Simulation summary

When Fe6CoNi5 [P4/mmm] is calculated with r²SCAN, the DOS within ~0.4 eV of E_F is 0.718 states/eV per atom, the degree of spin polarisation around E_F is -63.56 % and the largest local magnetic moment (spin contribution) is 2.997 Bohr magnetons.
We ran HSEsol on a neutral H interstitial in PdCu2 [I4/mmm] (27-atom cell) and found that its DOS within ~0.4 eV of E_F is 0.185 states/eV per atom.
When NiPdTaTe3 [P2_1/m] is calculated with LDA, the DOS within ~0.4 eV of E_F is 0.476 states/eV per atom.
When Ca2Cu3Ga [P63/mmc] is calculated with r2SCAN+D3(BJ), the DOS within ~0.4 eV of E_F is 0.425 states/eV per atom.
We ran AM05 on Cu_Al (site 2 of 2) in D022 niobium trialuminide [I4/mmm] (1 out of 27) and found that its DOS within ~0.4 eV of E_F is 0.259 states/eV per atom.
We ran HSE06 on Y_Ir^{0} in Ir3VY2 [R-3m] (24 atoms/cell) and found that its DOS within ~0.4 eV of E_F is 0.453 states/eV per atom.
We ran r²SCAN on Vac_Ga^{0} in GaIn2BSb4 [Pmm2] (32 atoms/cell) and found that its DOS within ~0.4 eV of E_F is 0.317 states/eV per atom.
When Cu_Pt^{0} in Cu2Pt3Ba [P6/mmm] (36 atoms/cell) is calculated with GGA-PBEsol, the DOS within ~0.4 eV of E_F is 0.476 states/eV per atom.
We ran GGA-PBEsol on Mn_Mo in SnMoW [I4/mmm] (1 out of 10) and found that its DOS within ~0.4 eV of E_F is 0.430 states/eV per atom.
We ran r²SCAN on Ni_Cu^{0} in CuNiRu2 [P2/m] (32 atoms/cell) and found that its DOS within ~0.4 eV of E_F is 1.218 states/eV per atom.
We ran HSE06 on NiPtV6 [Pm-3] and found that its DOS within ~0.4 eV of E_F is 0.835 states/eV per atom.
When Vac_Sn^{0} in SnZrScC [P-3m1] (32 atoms/cell) is calculated with SOGGA, the DOS within ~0.4 eV of E_F is 0.429 states/eV per atom.
We ran HSE06+D3(BJ) on Be substituting for Sb (site 1 of 3) in hexagonal Sb2Te [P-3m1] (1 in 24) and found that its DOS within ~0.4 eV of E_F is 0.141 states/eV per atom.
We ran r2SCAN+SOC on a neutral Ba interstitial in Ba2YPdO6 [Fm-3m] (40-atom cell) and found that its DOS within ~0.4 eV of E_F is 0.564 states/eV per atom.
We ran MGGAC on a neutral Ag vacancy (site 2 of 3) in Ni6AuAg3In2 [P3m1] (36-atom cell) and found that its DOS within ~0.4 eV of E_F is 1.020 states/eV per atom.
When Sb_Ge (site 2 of 3) in ordered Sn0.4Ge0.6 [C2/m] (1 out of 18) is calculated with HISS, the DOS within ~0.4 eV of E_F is 0.145 states/eV per atom.
When Ta_Hf^{0} (site 3 of 3) in TaZr2Hf3N6 [P3m1] (48 atoms/cell) is calculated with r2SCAN-L, the DOS within ~0.4 eV of E_F is 0.284 states/eV per atom.
We ran HISS on Ag3CuCo2Sn2 [R-3m] and found that its DOS within ~0.4 eV of E_F is 0.206 states/eV per atom.
We ran N12 on Pt2Te3 [R-3m] and found that its DOS within ~0.4 eV of E_F is 0.372 states/eV per atom.
When Sn6Si5C [Cm] is calculated with HSE06, the DOS within ~0.4 eV of E_F is 0.085 states/eV per atom.
When Ir_Hf^{0} in InIr2Hf [I4/mmm] (32 atoms/cell) is calculated with GGA-PBEsol, the DOS within ~0.4 eV of E_F is 0.301 states/eV per atom.
We ran LDA on δ-SnAu and found that its DOS within ~0.4 eV of E_F is 0.332 states/eV per atom.
We ran optPBE-vdW on Ag8Ba3 [Immm] and found that its DOS within ~0.4 eV of E_F is 0.382 states/eV per atom.
We ran r²SCAN on Au_Ti in anti-CdI2-type dititanium monoxide [P-3m1] (5.56% Au-doped) and found that its DOS within ~0.4 eV of E_F is 0.446 states/eV per atom.